Ge1 Rh2 Sb1 [Pmn2₁]; r²SCAN; states at the Fermi level 0.15 per eV per atom
ordered Ga₀.₅Al₀.₅Bi [I4̄2d]; r²SCAN+rVV10; states at the Fermi level 0.003 per eV per atom
Au1 Mg2 Zn1 [P2₁/m]; r²SCAN; colour CIELAB (L*) 88; colour CIELAB (a*) 1; colour CIELAB (b*) 1; colour CIELAB (C*) 1
B3 Ba3 O9 Y1 [R3̄]; r²SCAN; distance to the next valence band 0.00 eV
C1 Co1 Cu1 La2 [P4/mmm]; r²SCAN; states at the Fermi level per eV per atom of its element (La 5d) 0.54; states at the Fermi level per eV per atom of its element (La 4f) 0.062; states at the Fermi level per eV per atom of its element (Co 3d) 0.41; states at the Fermi level per eV per atom of its element (Cu 3d) 0.066; states at the Fermi level per eV per atom of its element (C 2p) 0.053
Ba2 La1 O6 W1 [C2/m]; r²SCAN+U; field gradient Vzz (Ba) -3.63 ×10²¹ V/m²; field gradient's asymmetry (Ba) 0.19; quadrupole coupling size (Ba) 20.7 MHz; highest NQR line (Ba) 10.4 MHz; field gradient Vzz (La) -6.50 ×10²¹ V/m²; field gradient's asymmetry (La) 0.76
H1 O8 Rb3 Se2 [C2/m]; r²SCAN; nearest neighbours (H–O) 1.22 Å; nearest neighbours (Se–O) 1.63 Å; nearest neighbours (Rb–O) 2.89 Å
CaPd6In [P-6m2]; r²SCAN; shear modulus 32.5 GPa; Young's modulus 90.0 GPa; Poisson ratio 0.39; density 9.95 g/cm³; hydrostatic bulk modulus 131 GPa; universal anisotropy index 0.42
C₇H₁₂O₄ [P1̄]; r²SCAN+rVV10; nearest neighbours (H–O) 0.98 Å; nearest neighbours (C–H) 1.09 Å; nearest neighbours (C–O) 1.22 Å
MgAg3Zn3 [P63/m]; r²SCAN; absorption of a small sphere in water (400 to 700 nm) 14 μm²/μm³; absorption of a small sphere in water (700 to 1350 nm) 1.7 μm²/μm³
ordered Ba₀.₅Sr₀.₅Sb₂ [Pm]; r²SCAN+rVV10; shear modulus 17.5 GPa; Young's modulus 45.2 GPa; Poisson ratio 0.29; density 5.87 g/cm³; hydrostatic bulk modulus 34.2 GPa; universal anisotropy index 1.7
Cu2 La2 Zn15 [R3̄m]; r²SCAN; absorption of a small sphere in water (400 to 700 nm) 13 μm²/μm³; absorption of a small sphere in water (700 to 1350 nm) 4.1 μm²/μm³
Cr1 K2 S4 Sc1 [P2/m]; r²SCAN shifted to the HSE06 gap; refractive index at long wavelengths 2.38; electronic permittivity 5.66; refractive index at 589 nm 2.58; birefringence at long wavelengths 0.208; birefringence at 589 nm 0.313; onset of direct absorption at 1 per μm 2.72 eV
Tl2GeBr4 [C2/m]; r²SCAN+rVV10; energy above hull 27 meV/atom; cohesive energy 2.88 eV/atom; density 6.15 g/cm³; formation energy with spin-orbit coupling -0.729 eV/atom
Ag2 F8 Hg1 Ir1 [P2/m]; r²SCAN; mean Bader charge (Ag) 0.86 e; mean Bader charge (Hg) 1.29 e; mean Bader charge (Ir) 2.13 e; mean Bader charge (F) -0.64 e
Ag1 Nb1 S4 [P1]; r²SCAN with spin–orbit coupling; r2SCAN gap with the coupling 1.39 eV